Calculated properties

revPBE predicts that substitutional Mg on the Sr site (MgSr) in ordered Ba0.75Sr0.25S in No. 221 (1-in-4 replacement) (remark: doubtful) has a ΔE_sub of 2.57 eV.
DFT-LDA gives substitutional Ge on the N site (GeN) in cubic hafnium(IV) nitride (1-in-16 replacement) (remark: doubtful: it includes the strain energy of another functional's geometry) a ΔE_sub of 7.51 eV.
PET-MAD-S 1.6 (machine-learned potential) predicts that substitutional Sn on the Ge site (SnGe) in GeSi5 in No. 2 (1-in-4 replacement) has a ΔE_sub of 0.64 eV.
DFT (PBEsol) predicts that substitutional Al on the In site (AlIn) in ordered Sc0.5In0.5ZrN2 in No. 160 (1-in-4 replacement) has a ΔE_sub of -2.32 eV.